Calculated properties

With DFT (r2SCAN), we obtain for an O atom (neighbours Zn at 1.97 Å (which has 4 O), Zn at 2.05 Å (4 O), In at 2.09 Å (5 O), Zn at 2.13 Å (4 O); 3.0 Å from the defect) at an O vacancy holding two H (charge 0; as two H on metals; the missing O was bonded to 1 In, 1 Ga and 1 Zn; nearest metals Ga at 1.7 Å, Zn at 1.8 Å, In at 2.7 Å, Zn at 2.8 Å and In at 3.5 Å) in InGaZnO<sub>4</sub> in a low-density amorphous state at 5.24 g/cm³ (remark: such values missed their lab check; a learned potential made the glass; the sign means little, as η is near 1) a ¹⁷O C_Q of 3.59 MHz and a quadrupole asymmetry parameter η of 0.89.